r2SCAN run on AlNiScN [No. 129], (100) surface plane, d_slab = 6.6 Å finished: DOS near EF (about ±0.2 eV) = 0.474 states/eV per atom
r2SCAN run on Pd [Fm-3m] finished: DOS near EF (about ±0.2 eV) = 2.146 states/eV per atom, ⟨vF⟩ = 2.938 10⁵ m/s
HLE17 run on NiY₅Se₄ [No. 87], (110) surface plane, d_slab = 12.6 Å finished: WF = 3.74 eV
PBEsol run on Al₂Ag₄Mg [No. 166], (0001) surface plane, d_slab = 20.8 Å finished: DOS near EF (about ±0.2 eV) = 0.271 states/eV per atom